HSE06+D3 run on U3Si (I4/mcm) finished: lattice constant a = 5.894 Å, lattice constant c = 8.348 Å; vs observed: a = 6.03, c = 8.7 Å (SiU3 type)